Q: What does r2SCAN+rVV10 give for Ba2SiTe2Se2 (P2_1/m)?
A: The elastic constant C46 is -2.1 GPa.

Q: What does r2SCAN give for BaCuPO4Cl (P2_12_12_1)?
A: The elastic constant C11 is 124 GPa, the elastic constant C12 is 41.7 GPa, the elastic constant C13 is 34.5 GPa, the elastic constant C22 is 86.9 GPa, the elastic constant C23 is 47.3 GPa and the elastic constant C33 is 101 GPa.

Q: What does r2SCAN give for Ir2Mn (Cm)?
A: The elastic constant C11 is 453 GPa, the elastic constant C12 is 138 GPa, the elastic constant C13 is 171 GPa, the elastic constant C22 is 487 GPa, the elastic constant C23 is 146 GPa and the elastic constant C33 is 421 GPa.

Task: estimate the r2SCAN+rVV10 result for Bi2Cs3Cl9 (P-3m1).
Answer: elastic constant C11 26.0 GPa, elastic constant C12 9.9 GPa, elastic constant C13 10.1 GPa, elastic constant C33 29.9 GPa, elastic constant C44 8.7 GPa and elastic constant C14 0.3 GPa

Task: estimate the r2SCAN result for V2ZrSrO8 (P-3m1).
Answer: elastic constant C11 138 GPa, elastic constant C12 72.4 GPa, elastic constant C13 41.9 GPa, elastic constant C33 110 GPa, elastic constant C44 24.0 GPa and elastic constant C14 12.5 GPa

Q: What does r2SCAN+rVV10 give for Ba2Zn2As3 (C2/m)?
A: The elastic constant C46 is -3.6 GPa.

Task: estimate the r2SCAN+U+rVV10 result for CrBiO4 (P2/c).
Answer: elastic constant C11 98.0 GPa, elastic constant C12 59.6 GPa, elastic constant C13 54.9 GPa, elastic constant C22 85.3 GPa, elastic constant C23 50.5 GPa and elastic constant C33 158 GPa

Task: estimate the r2SCAN result for In3Rh2La2 (C2/m).
Answer: elastic constant C44 54.5 GPa, elastic constant C55 40.5 GPa, elastic constant C66 12.1 GPa, elastic constant C15 2.3 GPa, elastic constant C25 1.9 GPa and elastic constant C35 16.2 GPa

Q: What does r2SCAN give for RuMn3V4 (Pmmm)?
A: The elastic constant C44 is 77.8 GPa, the elastic constant C55 is 91.5 GPa and the elastic constant C66 is 90.7 GPa.

Q: What does r2SCAN give for Al2BaP2 (P2_1/m)?
A: The elastic constant C46 is 0.6 GPa.

Task: estimate the r2SCAN result for PtY2Ge (P2_1/m).
Answer: elastic constant C44 64.1 GPa, elastic constant C55 42.6 GPa, elastic constant C66 65.4 GPa, elastic constant C15 12.3 GPa, elastic constant C25 -4.4 GPa and elastic constant C35 -8.1 GPa

Task: estimate the r2SCAN result for Al3Cu12Ge (P4/mmm).
Answer: elastic constant C11 184 GPa, elastic constant C12 131 GPa, elastic constant C13 136 GPa, elastic constant C33 178 GPa, elastic constant C44 90.2 GPa and elastic constant C66 91.8 GPa

Q: What does r2SCAN give for Pd3AuSb6Te2 (R-3)?
A: The elastic constant C15 is 0.6 GPa.

Q: What does r2SCAN+rVV10 give for Rb2C6O4Br2·2H2O (P2_1/c)?
A: The elastic constant C46 is -3.4 GPa.

Q: What does r2SCAN give for InZn2ZrHf (Amm2)?
A: The elastic constant C11 is 166 GPa, the elastic constant C12 is 90.0 GPa, the elastic constant C13 is 74.2 GPa, the elastic constant C22 is 189 GPa, the elastic constant C23 is 69.1 GPa and the elastic constant C33 is 201 GPa.

Task: estimate the r2SCAN result for Sc6As2TeSe3 (C2/m).
Answer: elastic constant C44 75.0 GPa, elastic constant C55 44.1 GPa, elastic constant C66 40.1 GPa, elastic constant C15 14.2 GPa, elastic constant C25 -8.7 GPa and elastic constant C35 -5.1 GPa

Q: What does r2SCAN+rVV10 give for Ag2Te2S5 (Ima2)?
A: The elastic constant C44 is 7.4 GPa, the elastic constant C55 is 3.4 GPa and the elastic constant C66 is 17.1 GPa.

Task: estimate the r2SCAN+rVV10 result for LiAl2(OH)6Cl (P63/mcm).
Answer: elastic constant C11 145 GPa, elastic constant C12 38.0 GPa, elastic constant C13 19.8 GPa, elastic constant C33 66.7 GPa and elastic constant C44 10.2 GPa

Task: estimate the r2SCAN+U result for orthorhombic perovskite CrLaO3.
Answer: elastic constant C11 292 GPa, elastic constant C12 90.3 GPa, elastic constant C13 141 GPa, elastic constant C22 330 GPa, elastic constant C23 131 GPa and elastic constant C33 331 GPa

Q: What does r2SCAN give for Pt3NiFe4 (C2/m)?
A: The elastic constant C11 is 330 GPa, the elastic constant C12 is 169 GPa, the elastic constant C13 is 142 GPa, the elastic constant C22 is 266 GPa, the elastic constant C23 is 189 GPa and the elastic constant C33 is 301 GPa.

Q: What does r2SCAN+U give for VCsOF3 (Pbam)?
A: The elastic constant C44 is 16.4 GPa, the elastic constant C55 is 16.0 GPa and the elastic constant C66 is 13.2 GPa.

Q: What does r2SCAN give for ZnNi4V (C2/m)?
A: The elastic constant C11 is 373 GPa, the elastic constant C12 is 107 GPa, the elastic constant C13 is 146 GPa, the elastic constant C22 is 344 GPa, the elastic constant C23 is 164 GPa and the elastic constant C33 is 318 GPa.

Q: What does r2SCAN+rVV10 give for C28H28CdCl2N8 (P-1)?
A: The elastic constant C45 is 0.0 GPa, the elastic constant C46 is -0.6 GPa and the elastic constant C56 is -0.8 GPa.

Task: estimate the r2SCAN result for Ni4CaAs2 (P4_2/mnm).
Answer: elastic constant C11 197 GPa, elastic constant C12 99.7 GPa, elastic constant C13 114 GPa, elastic constant C33 233 GPa, elastic constant C44 80.0 GPa and elastic constant C66 77.3 GPa